First-principles data

Calculations on a thin film exposing the (100) face of Pt-Zn-Ga compound Pt2ZnGa2 (~14 Å thick, indexed on the ordered crystal's axes, outermost Ga replaced by Al) with HISS yield a calculated band gap of 0.0 eV.
Calculations on the (10-10) face of Pd6Sb2P (P-62m) (18.0 Å thick) with hybrid DFT (HSE06) yield a calculated band gap of 0.0 eV.
Calculations on the (110) face of cesium potassium silver antimonide (CsKAgSb) (Ama2) (10.2 Å thick) with hybrid DFT (HSE06) yield a calculated band gap of 1.0 eV.
With DFT (r2SCAN), we obtain for the (0001) face of Ir-In compound Ir2In3 (P-3m1) (5.5 Å thick) a calculated band gap of 0.0 eV.
With DFT (r2SCAN), we obtain for the (001) face of orthorhombic TiGdO3 (8.0 Å thick) a calculated band gap of 0.0 eV.
Calculations on the Ta-Ni-Rh compound TaNiRh (C2) with DFT (r2SCAN) (remark: doubtful) yield a calculated band gap of 0.0 eV.
Calculations on the (010) surface of Nb5TiC6 (C2/m) (14.1 Å film) with hybrid DFT (HSE06) yield a calculated band gap of 0.0 eV.
With r2SCAN+D3(BJ)-ATM, we obtain for Ca2Zn3In (Cm) a calculated band gap of 0.0 eV.
Calculations on Cd3ZnMg2SeSTe4 (Cm) with hybrid DFT (HSE06) yield a calculated band gap of 1.9 eV.
With DFT (r2SCAN), we obtain for In4Bi2SeS (F222) a calculated band gap of 0.0 eV.
Calculations on the (010) face of silver gold gallium fluoride (Ag2AuGaF6) (C2/m) (12.8 Å thick) with HISS yield a calculated band gap of 4.0 eV.
With HSE06+D3(BJ), we obtain for SnTiSSe3 (Cm) a calculated band gap of 0.0 eV.